{"compound": "Sn3CaSe4", "space_group": "No. 65", "method": "r2SCAN", "remark": "without LO-TO splitting", "highest phonon wavenumber at q = 0 (without LO–TO splitting) [cm-1]": 190}
{"compound": "Pd2LaMgGe2", "space_group": "No. 164", "method": "r2SCAN", "(ρλ)_c [10⁻¹⁶ Ω m²]": 17.73}
{"compound": "Al2Ga2PAs3", "space_group": "No. 42", "system": "+1.5% biaxial strain in the (001) plane, other dimensions held", "method": "r2SCAN", "remark": "without LO-TO splitting", "highest phonon wavenumber at q = 0 (without LO–TO splitting) [cm-1]": 399}
{"compound": "TaScN2O", "space_group": "No. 46", "method": "HSE06", "calculated band gap [eV]": 1.95}
{"compound": "Cs2K2Mg4SbP3", "space_group": "I4mm", "method": "PBEsol", "elastic stiffness constant C13 [GPa]": 13.68, "elastic stiffness constant C33 [GPa]": 25.31, "elastic stiffness constant C44 [GPa]": 9.40, "Voigt-Reuss-Hill Poisson ratio ν_VRH": 0.233, "aggregate compressional wave velocity VP [km s⁻¹]": 3.656, "polycrystalline transverse sound velocity [km s⁻¹]": 2.158}
{"compound": "A15 GaNb3", "space_group": "No. 223", "method": "mBEEF", "enthalpy of formation [eV/atom]": -0.25}
{"compound": "In3ZnAsS4", "space_group": "No. 1", "method": "r²SCAN+D4", "conduction-band effective mass [m0]": 0.18}
{"compound": "PtPd2Cs2Se4", "space_group": "No. 69", "method": "LDA", "remark": "doubtful: it includes the strain energy of another functional's geometry", "enthalpy of formation [eV/atom]": -0.71}